When an isolated Na adatom on Al(100) is calculated with transition-state theory on r2SCAN+rVV10 (remark: this method missed its lab check on barriers; only a scale, as the barrier is under 3 kT), the site-to-site jump frequency per path along the easiest direction at 400 °C is 2.2e+11 s⁻¹.
When a single Ti adatom on monolayer WS2 under 1.5% of biaxial tension is calculated with transition-state theory on rev-vdW-DF2 with r2SCAN+rVV10's prefactor (remark: the same calculation in r2SCAN+rVV10 missed its lab check on barriers; a closer site of lower spin may have been missed), the site-to-site jump frequency per path along the easiest direction at 25 °C is 820 s⁻¹, the site-to-site jump frequency per path along the easiest direction at 100 °C is 93000 s⁻¹, the site-to-site jump frequency per path along the easiest direction at 250 °C is 2e+07 s⁻¹ and the site-to-site jump frequency per path along the easiest direction at 400 °C is 4.1e+08 s⁻¹.
When a single Ni adatom on V(110) is calculated with transition-state theory on r2SCAN+rVV10 with PBEsol's prefactor (remark: this method missed its lab check on barriers; the slab's magnetism may be an artefact), the site-to-site jump frequency per path along the easiest direction at 25 °C is 7.6e+06 s⁻¹, the site-to-site jump frequency per path along the easiest direction at 100 °C is 9.5e+07 s⁻¹, the site-to-site jump frequency per path along the easiest direction at 250 °C is 1.7e+09 s⁻¹ and the site-to-site jump frequency per path along the easiest direction at 400 °C is 8.2e+09 s⁻¹.
We ran transition-state theory on PBEsol on an isolated Re adatom on Hf(0001) (remark: the same calculation in r2SCAN+rVV10 missed its lab check on barriers) and found that its site-to-site jump frequency per path along the easiest direction at 25 °C is 3e+06 s⁻¹, its site-to-site jump frequency per path along the easiest direction at 100 °C is 4.7e+07 s⁻¹, its site-to-site jump frequency per path along the easiest direction at 250 °C is 1.1e+09 s⁻¹ and its site-to-site jump frequency per path along the easiest direction at 400 °C is 6e+09 s⁻¹.
When a single F atom adsorbed on monolayer 1T-HfS2 is calculated with transition-state theory on r2SCAN+rVV10 (remark: this method missed its lab check on barriers; may depend on the cell and k-mesh), the site-to-site jump frequency per path along the easiest direction at 25 °C is 0.034 s⁻¹, the site-to-site jump frequency per path along the easiest direction at 100 °C is 24 s⁻¹, the site-to-site jump frequency per path along the easiest direction at 250 °C is 41000 s⁻¹ and the site-to-site jump frequency per path along the easiest direction at 400 °C is 2.6e+06 s⁻¹.
We ran transition-state theory on r2SCAN+rVV10 on an isolated Ga adatom on Ir(111) (remark: this method missed its lab check on barriers) and found that its site-to-site jump frequency per path along the easiest direction at 25 °C is 7.1e+09 s⁻¹, its site-to-site jump frequency per path along the easiest direction at 100 °C is 2.3e+10 s⁻¹ and its site-to-site jump frequency per path along the easiest direction at 250 °C is 8.8e+10 s⁻¹.
We ran transition-state theory on PBEsol with r2SCAN+rVV10's prefactor on a lone Pt adatom on 3% biaxially compressed Ta(110) (remark: not checked against measurements) and found that its site-to-site jump frequency per path along the easiest direction at 25 °C is 12 s⁻¹, its site-to-site jump frequency per path along the easiest direction at 100 °C is 1900 s⁻¹, its site-to-site jump frequency per path along the easiest direction at 250 °C is 630000 s⁻¹ and its site-to-site jump frequency per path along the easiest direction at 400 °C is 1.6e+07 s⁻¹.
When an isolated Ag adatom on Rh(100) is calculated with transition-state theory on RPBE with r2SCAN+rVV10's prefactor (remark: the same calculation in r2SCAN+rVV10 missed its lab check on barriers), the site-to-site jump frequency per path along the easiest direction at 25 °C is 1.8e+06 s⁻¹, the site-to-site jump frequency per path along the easiest direction at 100 °C is 3.1e+07 s⁻¹, the site-to-site jump frequency per path along the easiest direction at 250 °C is 7.7e+08 s⁻¹ and the site-to-site jump frequency per path along the easiest direction at 400 °C is 4.6e+09 s⁻¹.
When an isolated Mg adatom on Mo(211) is calculated with transition-state theory on r2SCAN+rVV10 (remark: this method missed its lab check on barriers; the program warned about an electronic state; the slab's magnetism may be an artefact), the site-to-site jump frequency per path along the easiest direction at 25 °C is 4.5e+08 s⁻¹, the site-to-site jump frequency per path along the easiest direction at 100 °C is 2.7e+09 s⁻¹, the site-to-site jump frequency per path along the easiest direction at 250 °C is 2e+10 s⁻¹ and the site-to-site jump frequency per path along the easiest direction at 400 °C is 6.2e+10 s⁻¹.
We ran transition-state theory on RPBE with r2SCAN+rVV10's prefactor on a lone Co adatom on the Pd-alloyed Cu(111) surface, with Pd in 25% of top-layer sites (remark: not checked against measurements; the added element's arrangement is assumed) and found that its site-to-site jump frequency per path along the easiest direction at 25 °C is 3.3e+10 s⁻¹ and its site-to-site jump frequency per path along the easiest direction at 100 °C is 7.3e+10 s⁻¹.
We ran transition-state theory on RPBE with rev-vdW-DF2's prefactor on a single P adatom on clean RuAl(110) (remark: the same calculation in r2SCAN+rVV10 missed its lab check on barriers) and found that its site-to-site jump frequency per path along the easiest direction at 25 °C is 6.2e-07 s⁻¹, its site-to-site jump frequency per path along the easiest direction at 100 °C is 0.0039 s⁻¹, its site-to-site jump frequency per path along the easiest direction at 250 °C is 85 s⁻¹ and its site-to-site jump frequency per path along the easiest direction at 400 °C is 22000 s⁻¹.
We ran transition-state theory on PBEsol with r2SCAN+rVV10's prefactor on a single Bi adatom on Mg(0001) (remark: the same calculation in r2SCAN+rVV10 missed its lab check on barriers; only a scale, as the barrier is under 3 kT) and found that its site-to-site jump frequency per path along the easiest direction at 250 °C is 1.4e+11 s⁻¹ and its site-to-site jump frequency per path along the easiest direction at 400 °C is 2.3e+11 s⁻¹.
We ran transition-state theory on RPBE with PBEsol's prefactor on an isolated Ge adatom on Pd(100) (remark: the same calculation in r2SCAN+rVV10 missed its lab check on barriers; the program warned about an electronic state; the slab's magnetism may be an artefact) and found that its site-to-site jump frequency per path along the easiest direction at 25 °C is 4.1e-06 s⁻¹, its site-to-site jump frequency per path along the easiest direction at 100 °C is 0.017 s⁻¹, its site-to-site jump frequency per path along the easiest direction at 250 °C is 240 s⁻¹ and its site-to-site jump frequency per path along the easiest direction at 400 °C is 48000 s⁻¹.
When a lone Pt adatom on 1.5% biaxially compressed Ag(111) is calculated with transition-state theory on RPBE with r2SCAN+rVV10's prefactor (remark: not checked against measurements; only a scale, as the barrier is under 3 kT), the site-to-site jump frequency per path along the easiest direction at 25 °C is 4.5e+11 s⁻¹, the site-to-site jump frequency per path along the easiest direction at 100 °C is 5.9e+11 s⁻¹, the site-to-site jump frequency per path along the easiest direction at 250 °C is 8.1e+11 s⁻¹ and the site-to-site jump frequency per path along the easiest direction at 400 °C is 9.7e+11 s⁻¹.
We ran transition-state theory on PBEsol with r2SCAN+rVV10's prefactor on a single H atom adsorbed on monolayer 1T-HfSe2 (remark: the same calculation in r2SCAN+rVV10 missed its lab check on barriers; only a scale, as the barrier is under 3 kT) and found that its site-to-site jump frequency per path along the easiest direction at 400 °C is 1.8e+12 s⁻¹.
When a single Co adatom on O-covered Ru(0001) (θ_O = 0.25 ML) is calculated with transition-state theory on RPBE with r2SCAN+rVV10's prefactor (remark: not checked against measurements; functionals disagree on its spin; the added element's arrangement is assumed), the site-to-site jump frequency per path along the easiest direction at 25 °C is 2.3e+07 s⁻¹, the site-to-site jump frequency per path along the easiest direction at 100 °C is 2.3e+08 s⁻¹, the site-to-site jump frequency per path along the easiest direction at 250 °C is 3.1e+09 s⁻¹ and the site-to-site jump frequency per path along the easiest direction at 400 °C is 1.3e+10 s⁻¹.
When In adatom on clean wz-ZnO(10-10), single-adatom limit is calculated with transition-state theory on PBEsol with r2SCAN+rVV10's prefactor (remark: the same calculation in r2SCAN+rVV10 missed its lab check on barriers), the site-to-site jump frequency per path along the easiest direction at 25 °C is 3.7e+06 s⁻¹, the site-to-site jump frequency per path along the easiest direction at 100 °C is 4.9e+07 s⁻¹, the site-to-site jump frequency per path along the easiest direction at 250 °C is 9.5e+08 s⁻¹ and the site-to-site jump frequency per path along the easiest direction at 400 °C is 4.9e+09 s⁻¹.
When a single Au adatom on monolayer MoTe2 is calculated with transition-state theory on HSE06//r2SCAN+rVV10 with r2SCAN+rVV10's prefactor (remark: the same calculation in r2SCAN+rVV10 missed its lab check on barriers), the site-to-site jump frequency per path along the easiest direction at 25 °C is 6.7e+09 s⁻¹, the site-to-site jump frequency per path along the easiest direction at 100 °C is 2e+10 s⁻¹ and the site-to-site jump frequency per path along the easiest direction at 250 °C is 7e+10 s⁻¹.
When a single Au adatom on monolayer h-BN under 1.5% of biaxial tension is calculated with transition-state theory on PBEsol with r2SCAN+rVV10's prefactor (remark: the same calculation in r2SCAN+rVV10 missed its lab check on barriers; only a scale, as the barrier is under 3 kT), the site-to-site jump frequency per path along the easiest direction at 25 °C is 1.9e+11 s⁻¹, the site-to-site jump frequency per path along the easiest direction at 100 °C is 2.7e+11 s⁻¹, the site-to-site jump frequency per path along the easiest direction at 250 °C is 4.2e+11 s⁻¹ and the site-to-site jump frequency per path along the easiest direction at 400 °C is 5.4e+11 s⁻¹.
We ran transition-state theory on PBEsol with r2SCAN+rVV10's prefactor on a single Ag adatom on Os(0001) (remark: the same calculation in r2SCAN+rVV10 missed its lab check on barriers; only a scale, as the barrier is under 3 kT) and found that its site-to-site jump frequency per path along the easiest direction at 100 °C is 6.6e+10 s⁻¹, its site-to-site jump frequency per path along the easiest direction at 250 °C is 1.5e+11 s⁻¹ and its site-to-site jump frequency per path along the easiest direction at 400 °C is 2.4e+11 s⁻¹.
We ran transition-state theory on RPBE with PBEsol's prefactor on an isolated Pt adatom on two pseudomorphic Ag layers grown on Pt(111) (remark: not checked against measurements; the added element's arrangement is assumed) and found that its site-to-site jump frequency per path along the easiest direction at 25 °C is 4e+10 s⁻¹ and its site-to-site jump frequency per path along the easiest direction at 100 °C is 8.5e+10 s⁻¹.
When a single P adatom on clean NiAl(110) is calculated with transition-state theory on RPBE with r2SCAN+rVV10's prefactor (remark: the same calculation in r2SCAN+rVV10 missed its lab check on barriers), the site-to-site jump frequency per path along the easiest direction at 25 °C is 180 s⁻¹, the site-to-site jump frequency per path along the easiest direction at 100 °C is 24000 s⁻¹, the site-to-site jump frequency per path along the easiest direction at 250 °C is 6.2e+06 s⁻¹ and the site-to-site jump frequency per path along the easiest direction at 400 °C is 1.4e+08 s⁻¹.
We ran transition-state theory on r2SCAN+rVV10 on Re/α-quartz SiO2(0001) (single adatom, bare siloxane-terminated surface) (remark: this method missed its lab check on barriers; the search for paths was incomplete; the adatom is metastable, as it's lower once it enters or rearranges the surface; the prefactor is assumed, and may be tenfold off; only a scale, as the barrier is under 3 kT) and found that its site-to-site jump frequency per path along the easiest direction at 25 °C is 1.5e+12 s⁻¹, its site-to-site jump frequency per path along the easiest direction at 100 °C is 2.5e+12 s⁻¹, its site-to-site jump frequency per path along the easiest direction at 250 °C is 4.9e+12 s⁻¹ and its site-to-site jump frequency per path along the easiest direction at 400 °C is 7.5e+12 s⁻¹.
We ran transition-state theory on RPBE with r2SCAN+rVV10's prefactor on an isolated Mn adatom on Nb(100) (remark: the same calculation in r2SCAN+rVV10 missed its lab check on barriers; functionals disagree on its spin) and found that its site-to-site jump frequency per path along the easiest direction at 25 °C is 0.00059 s⁻¹, its site-to-site jump frequency per path along the easiest direction at 100 °C is 0.87 s⁻¹, its site-to-site jump frequency per path along the easiest direction at 250 °C is 3600 s⁻¹ and its site-to-site jump frequency per path along the easiest direction at 400 °C is 360000 s⁻¹.